Simulation summary

Crystal	Symmetry	System	Method	Result
(101)-oriented Nb1 Ni2 Zn3 surface	P4/mmm	10.9 Å thick	r²SCAN	DOS within ~0.2 eV of EF 0.640 states/eV per atom
VO2	I4/m	(100) surface, 5.0 Å film	SOGGA	DOS within ~0.2 eV of EF 0.537 states/eV per atom; electron spin polarization in an energy window around EF 98.33 %; largest on-site spin moment 1.388 μ_B